First-principles data

wurtzite Al0.67Sc0.33N doped with Zn on 18.8% of cation sites and charge-compensated by vacancies on 6.25% of the N sites (no applied stress, one SQS realization with cell contents Al23Sc16Zn9N45) was studied in r²SCAN+rVV10, where its mean Bader charge of Al equals 2.49 e, its mean Bader charge of Sc equals 1.88 e, its mean Bader charge of Zn equals 1.00 e and its mean Bader charge of N equals -2.14 e.